trigonal Hf2Se3S (P-3m1) by LDA (remark: doubtful: it includes the strain energy of another functional's geometry) → formation energy referenced to the P-3m1 phases of HfS2 and HfSe2 3.439 meV atom⁻¹